| compound | system | theory | remark | segregation energy from its most stable site in bulk W (negative if bound) (most stable site) [eV] |
|---|---|---|---|---|
| F at the Σ5 (210)[001] symmetric tilt grain boundary in bcc W | 1.11 solute atoms per nm² | PBEsol | the same calculation in r2SCAN missed its lab check | -3.16 |